DFT results

Calculations on a surface Hf atom (bonded to 6 O, and to Cl of the adsorbate; 1.1 Å below the adsorbate-free surface's top heavy atom) beside intact adsorbed MoO2Cl2 on hydroxylated monoclinic HfO₂ (001) facet with 7.6 μ-OH groups per nm² (0.95 nm⁻² coverage) with r2SCAN ΔSCF on r2SCAN+rVV10 geometries (remark: its lab check passed, but had no case like this; its calibration, in a metal, may not carry over; less sure for a transition metal in a compound) yield a core-level Hf 4f7/2 binding energy (from the vacuum level of the adsorbate-free surface, calibrated to one measured line) of 21.33 eV.